DFT results

crystal; symmetry; system; method; ground-state q_Bader(P) [e]; shift in the QTAIM atomic charge of P from its value in the defect-free crystal [e]
zinc-blende GaP; F-43m; Cd on Ga's site next to O on P's site, charge 0, atom: P with 3 Ga at 2.32 to 2.35 Å and 1 Cd at 2.50 Å, 2.5 Å from the defect; r2SCAN; -0.80; 0.00